DFT results

formula	symmetry	system	theory	remark	result
TaNbC2	R-3m	+1.2% biaxial strain in the (0001) plane	PBEsol+SOC	-	average DOS within approximately ±0.2 eV of the Fermi level 0.359 states/eV per atom; mean carrier speed at the Fermi energy 7.037 10⁵ m/s
GeV2Te4	I-4m2	cell parameters taken from GeSb2Te4	GGA-PBE	-	average DOS within approximately ±0.2 eV of the Fermi level 0.617 states/eV per atom; spin polarisation near the Fermi level 98.09 %; largest local spin magnetic moment μ_spin 2.778 μB
Mn2Sb2O5	P-3m1	-	MS2	doubtful: the average over energy may be far from the value at the Fermi level itself, and can even change the other way	average DOS within approximately ±0.2 eV of the Fermi level 0.092 states/eV per atom; spin polarisation near the Fermi level 79.14 %
Au2CuIn	P3m1	-	GGA-PBEsol	-	average DOS within approximately ±0.2 eV of the Fermi level 0.273 states/eV per atom; mean carrier speed at the Fermi energy 8.720 10⁵ m/s; direction-averaged Drude plasma frequency 6.526 eV; unscreened plasma energy in the basal plane 6.459 eV; Drude ħω_p (c-axis component) 6.657 eV; product of resistivity and electron mean free path, averaged over directions 12.52 10⁻¹⁶ Ω m²
Ga2Sb2SeSTe4	Imm2	-	LAK	doubtful	average DOS within approximately ±0.2 eV of the Fermi level 0.308 states/eV per atom
FeCoGa2	P4/mmm	-3.6% uniaxial strain along [110], other dimensions held	GGA-PBE	-	average DOS within approximately ±0.2 eV of the Fermi level 0.703 states/eV per atom; mean carrier speed at the Fermi energy 2.766 10⁵ m/s; spin polarisation near the Fermi level -54.02 %; largest local spin magnetic moment μ_spin 0.529 μB
D022 TiAl3	I4/mmm	-	LDA	-	average DOS within approximately ±0.2 eV of the Fermi level 0.445 states/eV per atom; mean carrier speed at the Fermi energy 4.508 10⁵ m/s
HfZr2N3	P-3m1	-	WC	-	average DOS within approximately ±0.2 eV of the Fermi level 0.302 states/eV per atom
ditantalum boride (Ta2B)	P-3m1	-	GGA-PBE	-	average DOS within approximately ±0.2 eV of the Fermi level 0.739 states/eV per atom; mean carrier speed at the Fermi energy 3.901 10⁵ m/s
Ba2BiNbO6	P4/mmm	pressure: 4 GPa	r²SCAN	-	average DOS within approximately ±0.2 eV of the Fermi level 0.124 states/eV per atom
LaRu3Si2	P6/mmm	+2% biaxial strain in the (10-10) plane	GGA-PBE	-	average DOS within approximately ±0.2 eV of the Fermi level 0.971 states/eV per atom
BaCaCr2O6	P4/mmm	-3% biaxial strain in the (001) plane, other dimensions held	GGA-PBE	not the ground state	average DOS within approximately ±0.2 eV of the Fermi level 0.683 states/eV per atom; spin polarisation near the Fermi level 83.43 %
LaH3	Fm-3m	+0.5% uniaxial strain along [110]	revPBE	doubtful	average DOS within approximately ±0.2 eV of the Fermi level 0.020 states/eV per atom
HfSnS3Se	Cm	+1% biaxial strain in the (001) plane	PBE+D3(BJ)	doubtful	average DOS within approximately ±0.2 eV of the Fermi level 0.095 states/eV per atom
TiVZn6	P4/mmm	+0.5% uniaxial strain along [110]	GGA-PBE	-	average DOS within approximately ±0.2 eV of the Fermi level 0.671 states/eV per atom; strain energy Es 0.144 meV/atom; tension-positive uniaxial stress 0.678 GPa
Ti2RhAl	P4/mmm	-	PW91	-	average DOS within approximately ±0.2 eV of the Fermi level 1.082 states/eV per atom; mean carrier speed at the Fermi energy 3.278 10⁵ m/s
RhNiAl2	P4/mmm	-1.2% axial strain in the [001] direction	WC	-	average DOS within approximately ±0.2 eV of the Fermi level 0.451 states/eV per atom; mean carrier speed at the Fermi energy 4.346 10⁵ m/s
IrCo5	Amm2	-	r2SCAN+rVV10	-	average DOS within approximately ±0.2 eV of the Fermi level 0.842 states/eV per atom; spin polarisation near the Fermi level -49.71 %; largest local spin magnetic moment μ_spin 1.940 μB
Nb2S3Te	P3m1	-	LDA	-	average DOS within approximately ±0.2 eV of the Fermi level 0.968 states/eV per atom
Ta2VRu3Si3	Amm2	cell parameters taken from Zr2VRu3Si3	GGA-PBEsol	-	average DOS within approximately ±0.2 eV of the Fermi level 0.876 states/eV per atom; spin polarisation near the Fermi level 12.16 %; largest local spin magnetic moment μ_spin 0.877 μB
HfTiIr2Si4	Pm	-3% axial strain in the [010] direction	SCAN	-	average DOS within approximately ±0.2 eV of the Fermi level 0.506 states/eV per atom
orthorhombic iron ditelluride	-	-2% axial strain in the [010] direction	GGA-PBEsol	-	average DOS within approximately ±0.2 eV of the Fermi level 0.109 states/eV per atom; strain energy Es 6.528 meV/atom; tension-positive uniaxial stress -5.102 GPa
CuSbF4	Cmmm	pressure: 6 GPa	GGA-PBEsol	doubtful	average DOS within approximately ±0.2 eV of the Fermi level 0.478 states/eV per atom
Mn2FeNi	P4/mmm	-	GGA-PBEsol	doubtful	average DOS within approximately ±0.2 eV of the Fermi level 1.377 states/eV per atom; mean carrier speed at the Fermi energy 2.643 10⁵ m/s
TaPtAs2Cl2	Pm	cell parameters taken from TaPtAs2Br2	PBE+D3(BJ)	-	average DOS within approximately ±0.2 eV of the Fermi level 0.360 states/eV per atom
ReMoO6	-	ultrathin sheet	LDA	-	average DOS within approximately ±0.2 eV of the Fermi level 0.190 states/eV per atom
AgCu2Ga	P4/mmm	(001) plane strained biaxially by +2%	GGA-PBEsol	-	average DOS within approximately ±0.2 eV of the Fermi level 0.276 states/eV per atom; mean carrier speed at the Fermi energy 10.56 10⁵ m/s; direction-averaged in-plane stress σip (positive for tension) 0.801 GPa
Ti3SiO4	Imm2	-	GGA-PBEsol	-	average DOS within approximately ±0.2 eV of the Fermi level 0.364 states/eV per atom
tistarite (titanium(III) oxide)	-	(10-10) plane strained biaxially by +0.5%	GGA-PBEsol	doubtful	average DOS within approximately ±0.2 eV of the Fermi level 0.417 states/eV per atom
Zr2V3W4Mo	Cmm2	+3% axial strain in the [010] direction	GGA-PBEsol	-	average DOS within approximately ±0.2 eV of the Fermi level 0.920 states/eV per atom; strain energy Es 9.143 meV/atom; tension-positive uniaxial stress 6.500 GPa
WRuN2	Pmm2	-	SCAN	-	average DOS within approximately ±0.2 eV of the Fermi level 0.452 states/eV per atom; mean carrier speed at the Fermi energy 3.313 10⁵ m/s
ordered ReS0.5Se1.5	-	ultrathin sheet, cell parameters taken from W2SSe3	r²SCAN	-	average DOS within approximately ±0.2 eV of the Fermi level 0.323 states/eV per atom